Formula & Space group & System & Method & Remark & Result \\
\hline
ZnO & - & Se(O) & hybrid DFT (HSE06) & - & highest thermodynamically stable charge state 2 e; lower limit of the stable charge states 0.00 e \\
diamond (C) & - & beryllium interstitial migration, path: the lowest for long-range travel, charge +2 & DFT (r2SCAN) & - & migration energy barrier 1.35 eV \\
(Be, Hf)-codoped w-GaN with Be on 12.5% and Hf on 12.5% of cation sites & - & fully relaxed Ga36Be6Hf6N48 supercell, one special quasi-random structure & r²SCAN+rVV10 & not checked against measurements & ε_⊥^S (static, E ⊥ c) 10.55; ε_33^S (static) 13.54 \\
pristine molybdenum (110) substrate & - & C atom (bonded to H, 2 C and Mo; one of 6 alike) of intact adsorbed Mo(C6H6)2, adsorbed at an areal density of 0.89/nm² & RPBE ΔSCF on r²SCAN+rVV10 geometries & not checked against measurements; partly dissociated, with a bond stretched by over 18%; at best metastable, as a reacted form is lower & core-level C 1s binding-energy shift (relative to C bonded to H, 2 C and Mo in gaseous Mo(C6H6)2, after adding the adsorbate-free surface's work function) -0.85 eV \\
a-SiO2 (4.1 OH/nm²) & - & surface O atom (bonded to Si, and to Si of the adsorbate; 0.4 Å below the adsorbate-free surface's top heavy atom) beside the adsorbed product of the step O-Si(nPr)(OMe)2* + H2O → O-Si(nPr)(OH)(OMe)* + MeOH (earlier: Si(nPr)(OMe)3 binds at O-H and loses OMe as MeOH), adsorbed at an areal density of 0.69/nm² & r²SCAN on r²SCAN+rVV10 geometries & one small patch, and a learned potential made the glass; the surface is metastable, as it has a lower form; the product may have lower forms & ground-state Bader charge of O -1.62 e; QTAIM charge of O in the presence of the core hole, including the hole's charge -0.90 e \\
Pt & Fm-3m & F(i), P_F2 = 1 bar, solid solution only, compounds not considered & PBEsol on rescaled r²SCAN geometries & not checked against measurements; run without spin, though r2SCAN would give the crystal moments & log₁₀ c_eq (dissolved F atoms per host atom, T = 100 °C) -42.8; log₁₀ c_eq (dissolved F atoms per host atom, T = 400 °C) -25.5; log₁₀ c_eq (dissolved F atoms per host atom, T = 800 °C) -17.4 \\
gas-phase dissociative electron attachment e⁻ + PH2(iPr) → PH(iPr) + H⁻ & - & - & r²SCAN-D4//ωB97X-D3(BJ) & not checked against measurements & thermochemical threshold at 0 K 2.62 eV \\
Mo/N-terminated β-Mo2N(001) with adsorbed Mo(NH3)F2 & - & - & optB88-vdW//rev-vdW-DF2 & the same calculation in rev-vdW-DF2 missed its lab check & ΔE_form (ref. Mo(s), HF(g), NH3(g), H2(g)) -3.36 eV \\
La4Al5Br2 & Cmmm & relaxed using the r2SCAN functional, c the shortest axis and b the longest & HSE06 + Boltzmann transport with a constant relaxation time & the same calculation in r2SCAN missed its lab check on Hall coefficients for a constant mean free path; so anisotropic that a polycrystal's value can lie far from the mean & ordinary low-field Hall coefficient R_H for B ∥ a at 295 K (negative for electrons) -16.0 ×10⁻¹⁰ m³/C; ordinary low-field Hall coefficient R_H for B ∥ b at 295 K (negative for electrons) -11.8 ×10⁻¹⁰ m³/C; low-field ordinary Hall coefficient R_H at 295 K for B ∥ c -10.7 ×10⁻¹⁰ m³/C; ordinary ⟨R_H⟩ (295 K, B → 0, orientation average) -12.9 ×10⁻¹⁰ m³/C \\
amorphous mixed oxide of indium, gallium and zinc in the atomic proportions 4:2:3 & - & H atom (neighbours Ga at 1.60 Å (which has 3 O), Zn at 2.04 Å (3 O); nearest O at 2.65 and 2.77 Å) at an O vacancy holding one H (charge -1; as H on metal; the missing O was bonded to 1 In, 1 Ga and 2 Zn; nearest metals Ga at 1.7 Å, Zn at 2.1 Å, In at 2.5 Å, Zn at 2.9 Å and Zn at 3.5 Å) & HSE06 on r²SCAN geometries & such values missed their lab check, which had only other elements; a learned potential made the glass; it may ionize in a larger cell; metals trap two of the electrons, and in HSE06 such forms are almost never as stable as charge +1 & ²H quadrupole coupling C_Q (eQV_zz/h) 0.067 MHz; asymmetry parameter η of the electric field gradient tensor 0.20 \\
Ni-doped polar orthorhombic HfO2 (Pca2₁) with Ni on 3.12% of cation sites and charge-compensating vacancies on 1.56% of O sites & - & fully relaxed Hf31NiO63 supercell, one special quasi-random structure & DFT (LDA) & not checked against measurements & a-axis lattice parameter 5.178 Å; b-axis lattice constant 4.973 Å; c-axis lattice parameter 5.008 Å \\
Gd-doped antipolar orthorhombic Pbca ZrO2 with 6.25% Gd on the cation sites and 1.56% charge-compensating O vacancies on the O sites & - & fully relaxed Zr30Gd2O63 supercell, one special quasi-random structure & r²SCAN+rVV10 & not checked against measurements & short lattice constant of the pseudocubic cell 5.052 Å; length of the middle pseudocubic axis 5.116 Å; largest of the three pseudocubic cell lengths 5.277 Å \\
Ia-3 phase of In2O3 with zirconium incorporated at 3.12% of its indium sites (9.5×10²⁰ dopants per cm³) & - & ordered array of neutral impurities, 6 nearest-neighbor O, pure host's r2SCAN lattice, local symmetry 2, spin-orbit coupling neglected & LAK on r²SCAN geometries & not checked against measurements; another form is close in energy, and other methods may prefer it & E_F − E_C (undoped host with the same number of electrons in jellium) 1.174 eV \\
gaseous HfCl4(py) & - & name: tetrachloro(pyridine)hafnium & ωB97M-V//ωB97X-D3(BJ) & - & C(2p) character of the hole left by vertical ionisation 88 %; Cl(3p) character of the hole left by vertical ionisation 10 %; RMS radius of the orbital vacated by vertical ionization 2.1 Å \\
INT2 for Si–O cleavage by HF in the SiO2 cluster model Si(OSiH3)(OH)2-OSiH3 in aqueous solution & - & 2 further explicit waters, etchant at 1 mol/L, associative path; at this point: adduct & ωB97M-V/SMD//B3LYP-D4 & - & Si-O Wiberg bond order (bond to the leaving group) 0.39; IAO-derived charge of the silicon center 1.93 e; partial charge on the leaving oxygen from intrinsic atomic orbital analysis -0.85 e; Wiberg bond index of the newly formed Si–F bond 0.52 \\
oxygen vacancy in amorphous In–Ga–Zn–O (In:Ga:Zn = 3:2:1) & - & - & HSE06 (relaxed in HSE06) & a learned potential made the glass; not checked against measurements; the RPA puts such levels lower in energy & standard deviation over samples of the +2/0 transition level, between each charge's most stable site 0.18 eV \\